[PBE] MnFeCo2 (Immm): avg. Fermi velocity vF = 3.034 10⁵ m/s, spin polarization near the Fermi level = -8.57 %, max. atomic spin moment ms = 2.710 μ_B
[r2SCAN] AgAsO3 (R-3c): formation energy = -0.74 eV per atom
[PBEsol] NiPdSi₂ (Pmn2₁): formation energy = -0.56 eV per atom
[MACE-MPA-0 (machine-learned potential)] (010)-oriented PdK₂O₂ surface (Immm), 7.9 Å thick film: γ_surf = 0.43 J/m2
[HSE06@PBE] (100)-oriented LiCsTeO₄ surface (I4̄), 12.1 Å thick film: calculated direct band gap = 4.531 eV
[r2SCAN] (101̄0)-oriented ordered ZnS₀.₅Se₀.₅ surface (P6₃mc), 10.3 Å thick film: EA = 4.01 eV
[optB86b-vdW] Si₄Ge₃C (P4̄3m), V_Ge× defect, 32-atom supercell: DOS near EF (about ±0.4 eV) = 0.244 states/eV per atom
[r2SCANh] W2SeTe3 (P3m1), As substituting for Te (site 1 of 3), 8.33% As: calculated largest spacing between adjacent energy levels near the Fermi level = 0.556 eV, calculated occupied-unoccupied gap = 0.000 eV
[PBEsol] Zn₁₇Lu₂ (R3̄m): DOS near EF (about ±0.4 eV) = 0.226 states/eV per atom
[HSE06@PBE] (112̄0)-oriented SnGeSi₄ surface (P3m1), slab thickness 8.1 Å, H-passivated: IP = 5.00 eV
[LDA] pyrophanite (TiMnO₃) (R3̄), Mn_Ti× defect, 40-atom cell, μi = μi(pure element) (remark: doubtful: it includes the strain energy of another functional's geometry): formation energy E_f = 4.47 eV
[PBEsol] (010)-oriented FeB-type TiSi surface (Pnma), 5.4 Å thick film: vacuum work function = 4.15 eV
[PBEsol] (110)-oriented AuIrMn₂ surface (P4/mmm), 7.9 Å thick film (remark: not the ground state): vacuum work function = 4.77 eV
[LDA] Ag₃SbO₄ (P4̄3n): formation energy = -0.55 eV per atom
[revPBE] Bi₃SbSe₃Te₃, two-dimensional crystal (remark: doubtful): IP = 5.34 eV
[SevenNet-0 (machine-learned potential)] (112̄0)-oriented Hf₃N₂ surface (R3m), 9.6 Å thick film: γ_surf = 1.43 J/m2